DFT results

r²SCAN run on ScZr₂Co (Pnma), (111) surface plane, spin-unpolarized finished: E_surf = 1.71 J/m2
r²SCAN+rVV10 run on ZrSnSe₃ (Pnma), (100) surface plane finished: E_surf = 0.30 J/m2
r²SCAN run on Pd8Ag (I4/mmm), (301) surface finished: E_surf = 1.46 J/m2
r²SCAN run on Ti3Si (P42/n), (130) surface finished: E_surf = 2.10 J/m2
r²SCAN run on MgZn₄S₅ (Cmc2₁), (110) surface plane finished: E_surf = 0.50 J/m2
r²SCAN+rVV10 run on Cd₂ZnTe₂Se (Cmc2₁), (310) surface plane finished: E_surf = 0.37 J/m2
r²SCAN+rVV10 run on In₃₁NbTe₁₆Se₃₂ (Cm), (110) surface plane (remark: may be polar) finished: E_surf = 0.43 J/m2
r²SCAN run on Sc₃Ir₂Ge₃ (Cmcm), (010) surface plane finished: E_surf = 1.16 J/m2
r²SCAN run on ZrMoGe (Pnma), (001) surface plane finished: E_surf = 2.29 J/m2
r²SCAN run on Pt4Zn3Al (I4/mmm), (116) surface finished: E_surf = 1.46 J/m2
GGA-PBEsol run on Ta₄Ni₃ (P6/mmm), (101̄2) surface plane, spin-unpolarized finished: E_surf = 2.69 J/m2
r²SCAN run on Cu₂GeSeS₂ (Imm2), (112) surface plane finished: E_surf = 0.47 J/m2
r²SCAN run on cubic perovskite RbPaO₃, (100) surface plane (remark: may be polar) finished: E_surf = 1.37 J/m2
r²SCAN+rVV10 run on AgSn₂Sb₃ (Cc), (010) surface plane finished: E_surf = 0.59 J/m2
r²SCAN run on CuAuSn (P6₃/mmc), (101̄1) surface plane, a different cut (remark: perhaps lowered by a distortion) finished: E_surf = 0.03 J/m2
r²SCAN run on Ti₃Mn₂Rh (P4/mmm), (111) surface plane finished: E_surf = 2.30 J/m2
r²SCAN run on BaLaGa3O7 (Cmm2), (221) surface finished: E_surf = 1.05 J/m2
r²SCAN+rVV10 run on Ca₃C₃Cl₂ (Cmcm), (131) surface plane (remark: may be polar) finished: E_surf = 0.91 J/m2
r²SCAN run on Zr₂CuGe₂ (C2/m), (311̄) surface plane finished: E_surf = 1.65 J/m2
r²SCAN run on BiPd2Te3 (P21), (10-2) surface finished: E_surf = 0.36 J/m2
GGA-PBEsol run on Zr₆Cu₇Zn₁₆ (Fm3̄m), (100) surface plane finished: E_surf = 1.74 J/m2
r²SCAN run on Y₃MnCo₈ (R3̄m), (0001) surface plane finished: E_surf = 1.51 J/m2
r²SCAN run on La4Au3Ge (Pmm2), (111) surface finished: E_surf = 0.80 J/m2
r²SCAN run on ScNbNi2Sn2 (I-42d), (102) surface, no spin finished: E_surf = 1.98 J/m2